DFT results

Task: estimate the GGA-PBEsol result for the (100) face of orthorhombic Ru5V3 (space group Pbam) (7.8 Å film).
Answer: density of states within about 0.2 eV of the Fermi level 0.921 states/eV per atom

Q: What does HISS give for orthorhombic Mo3V3W2 (space group Immm)?
A: The density of states within about 0.2 eV of the Fermi level is 0.464 states/eV per atom.

Task: estimate the PBEsol+DMFT result for the (110) face of tetragonal AlCr5 (space group P4/mmm) (4.1 Å film).
Answer: largest lasting moment of a d shell in the paramagnet 4.407 μB and largest instantaneous moment of a d shell 4.484 μB

Q: What does LDA give for cubic AgGa7 (space group Fm-3m) (remark: doubtful)?
A: The density of states within about 0.4 eV of the Fermi level is 0.407 states/eV per atom.

Task: estimate the HSE06 result for the (001) surface of NaP (space group P212121) (15.1 Å film).
Answer: mean distance to the nearest neighbour 2.554 Å, distance between the film's outermost nuclei 14.19 Å and shortest distance between two atoms 2.212 Å

Task: estimate the GGA-PBEsol result for tetragonal GeTe4Zn2 (space group I-42m).
Answer: formation energy -0.21 eV per atom

Q: What does r²SCAN give for monoclinic Al4AsGa4N7 (space group Cm)?
A: The formation energy is -0.83 eV per atom.

Q: What does PET-MAD-S 1.6 (machine-learned potential) give for the (010) face of triclinic CsF7HI (space group P-1) (15.5 Å film)?
A: The surface energy is 0.21 J/m².

Task: estimate the PET-OMAD-S (machine-learned potential) result for tetragonal Mg3ScY2 (space group P4/mmm).
Answer: bulk modulus 43 GPa

Q: What does PET-MAD-S 1.6 (machine-learned potential) give for the (11-20) surface of MgCdZn2Te4 (space group P3m1) (8.8 Å film)?
A: The surface energy is 0.27 J/m².

Q: What does r2SCAN+D3(BJ) give for Sb8Se5STe6 (space group Cm)?
A: The electron effective mass is 0.17 electron masses.

Q: What does AM05 give for hexagonal NiS (under -1.5% of biaxial strain in the (0001) plane)?
A: The density of states within about 0.4 eV of the Fermi level is 0.688 states/eV per atom.

Task: estimate the HSE06 result for rhombohedral CrIn2O6Sc (space group R3).
Answer: bulk modulus 192 GPa

Q: What does LDA give for Co3Ni (space group Pmmn)?
A: The density of states within about 0.2 eV of the Fermi level is 0.690 states/eV per atom, the spin polarisation near the Fermi level is -56.70 % and the largest spin moment on one atom is 1.685 μB.

Task: estimate the r²SCAN result for a Na-for-Ca substitution in orthorhombic Ca2S4Si (space group Fddd) (1 in 8).
Answer: substitution energy 3.53 eV

Q: What does HSE06 give for tetragonal Al2Ti3W (space group P4/mmm)?
A: The density of states within about 0.4 eV of the Fermi level is 0.431 states/eV per atom.

Q: What does PBEsol+D3 give for the (100) face of orthorhombic Au2Se4SiSr (space group I222) (16.4 Å film)?
A: The ionization energy is 5.08 eV.

Q: What does HISS give for KRhTe2 (space group R-3m)?
A: The calculated widest gap near the Fermi level is 1.243 eV and the calculated gap between filled and empty levels is 1.243 eV.

Q: What does GGA-PBEsol give for a neutral Ge monovacancy (site 4 of 4) in orthorhombic FeGe4La2 (space group Amm2) (35-atom cell, from the pure elements)?
A: The formation energy is 1.82 eV.

Task: estimate the r2SCAN50 result for neutral As on the Al site (site 4 of 5) in monoclinic Al5As4In2Sb3 (space group Cm) (42-atom cell).
Answer: calculated widest gap near the Fermi level 2.545 eV, calculated gap between filled and empty levels 2.545 eV, net spin moment of the cell 0.000 μB and largest spin moment on one atom 0.000 μB

Q: What does r²SCAN give for a neutral native N interstitial in monoclinic Al4B3GaN8 (space group Cm) (48-atom cell, from the pure elements)?
A: The formation energy is 2.09 eV.

Task: estimate the r²SCAN result for a Pb-for-In substitution (site 3 of 4) in trigonal As2GaIn2P (space group P3m1) (1 in 12) (remark: doubtful).
Answer: lattice constant c 20.50 Å

Q: What does SevenNet-l3i5+D3(BJ) (machine-learned potential) give for IrSF (space group P3m1) (remark: without LO-TO splitting)?
A: The highest zone-center phonon is 429 cm⁻¹.

Q: What does r²SCAN give for Ge substituting for P (site 2 of 3) in GaAl5P6 (space group P31m) (1 in 18)?
A: The substitution energy is 2.75 eV.